{"compound": "hydroxylated monoclinic ZrO2(-111), with 2.3 terminal OH, 2.3 bridging OH and 2.3 H2O per nm²", "system": "surface Zr atom (bonded to 6 O and H; 2.0 Å below the adsorbate-free surface's top heavy atom) beside the adsorbed product of the step O-H* + SiH3(NiPr2) → O-SiH3* + HNiPr2, coverage 0.75 per nm²", "method": "r2SCAN on r2SCAN+rVV10 geometries", "remark": "the product may have lower forms", "ground-state partial charge on Zr from Bader analysis [e]": 2.65, "final-state partial charge on Zr from Bader analysis, including the charge of the core hole [e]": 2.69}